hexagonal RbYO2 (space group P63/mmc); DFT-HSE06; net magnetic moment μ 0.00 μB per atom
rhombohedral indium triphosphide (space group R-3m); DFT-r2SCAN; net magnetic moment μ 0.00 μB per atom
tetradymite (Bi2Te2S) (space group R-3m); r2SCAN+D3; net magnetic moment μ 0.00 μB per atom
rhombohedral MgInBr3 (space group R-3); optB86b-vdW; net magnetic moment μ 0.00 μB per atom
rhombohedral Na5O2 (space group R-3m); r2SCAN+rVV10; net magnetic moment μ 0.00 μB per atom
hexagonal SrHgZn (space group P63/mmc); DFT-r2SCAN; net magnetic moment μ 0.00 μB per atom
Mo4PdP5 (space group P63/mmc); DFT-r2SCAN; net magnetic moment μ 0.00 μB per atom
cubic BaTl6Bi (space group Fm-3m); r2SCAN+rVV10; net magnetic moment μ 0.00 μB per atom
TiNiSi-type LaPtSn (space group Pnma); DFT-r2SCAN; net magnetic moment μ 0.00 μB per atom
monoclinic NbSbO4 (space group Cc); DFT-r2SCAN; net magnetic moment μ 0.00 μB per atom
orthorhombic ReAlSi (space group Imm2); DFT-r2SCAN; net magnetic moment μ 0.00 μB per atom
hexagonal beryllium diboride (space group P6/mmm); DFT-r2SCAN; net magnetic moment μ 0.00 μB per atom
trigonal ZrRh3Ga2 (space group P-3m1); DFT-r2SCAN; net magnetic moment μ 0.00 μB per atom
Hf2WTc2Os (space group P4/mmm); DFT-r2SCAN; net magnetic moment μ 0.00 μB per atom
Bi2S2IBr (space group Pmc21); rev-vdW-DF2; net magnetic moment μ 0.00 μB per atom
orthorhombic MgZnAs4 (space group F222); r2SCAN+rVV10; net magnetic moment μ 0.00 μB per atom